Computed values

compound & space group & system & theory & remark & result & experimental value \\
\hline
gallium telluride GaTe & - & free-standing 2D crystal & PBEsol & - & ionization energy 5.4 eV & - \\
ordered PtGe$_{0.25}$Si$_{0.75}$ & Pm, no. 6 & biaxial ε$_∥$ = -0.5%, (010) plane & PW91 & - & density of states within about 0.2 eV of the Fermi level 0.227 states/eV per atom & - \\
BaCaPb2O6 & P4/mmm & - & PBEsol & - & volume 15 Å³/atom & - \\
A-type La$_2$O$_3$ & - & +1.5% [1-100] uniaxial strain & PBEsol & - & lattice constant a 3.940 Å; lattice constant c 6.016 Å; density 6.771 g/cm³; mean distance to the nearest neighbour 2.416 Å; shortest distance from O to its first shell of neighbours 2.353 Å; longest distance from O to its first shell of neighbours 2.759 Å & unstrained La2O3 (P-3m1): density = 6.51 g/cm³ (approximate); unstrained La2O3 (hexagonal, P-3m1): a = 3.94, c = 6.13 Å \\
Nb2AsP & Cc & +1.6% biaxial strain in the (001) plane & r2SCAN & - & volume 17 Å³/atom & - \\
LiCNi$_3$ & Pm-3m, no. 221 & - & MACE-MPA-0 (machine-learned potential) & without LO-TO splitting & top optical phonon 590 cm-1 & - \\
InGa2N3 & Cmc21 & -1.5% uniaxial strain along [100] & PET-OMAD-S (machine-learned potential) & - & energy relative to the unstrained cell 2.040 meV/atom; uniaxial stress, positive in tension -3.433 GPa & - \\
CoPd intermetallic & Imma, no. 74 & - & MEAM (force field) & - & energy relative to the R-3m order -7.694 meV/atom & - \\
AgCuAl & P3m1 & +2.4% uniaxial strain along [0001], other dimensions held & vdW-DF2 & - & density of states within about 0.2 eV of the Fermi level 0.298 states/eV per atom; mean Fermi velocity 9.755 10⁵ m/s & - \\
CoFe intermetallic & Fd-3m, no. 227 & - & PBE & - & energy of formation 0.1 eV/atom & - \\
Co$_2$Ag$_2$Al$_3$ intermetallic & Cm, no. 8 & -2% [001] uniaxial strain & PBE & - & calculated band gap 0.0 eV & - \\
AlScGaInO$_6$ & R3, no. 146 & - & PBEsol & - & energy of formation -2.6 eV/atom & - \\
yttrium scandium indium nitride Y$_3$Sc$_2$InN$_6$ & Cm, no. 8 & shear strain of +4.5% between the [100] and [010] directions & PBEsol & - & calculated smallest direct gap 0.929 eV & - \\
ordered Bi$_2$Se$_{0.5}$S$_{0.5}$ & P-3m1, no. 164 & - & PBE+D3 & - & calculated band gap 0.0 eV & - \\
Lu$_2$In$_3$Sn$_3$ intermetallic & Pmm2, no. 25 & - & PBE & - & volume 25 Å³/atom & - \\
Sc$_3$Ga$_5$BAl$_3$N$_{12}$ & P31m, no. 157 & biaxial ε$_∥$ = -1%, (10-10) plane & PBEsol & - & energy relative to the unstrained cell 2.454 meV/atom; mean in-plane stress, positive in tension -3.409 GPa & - \\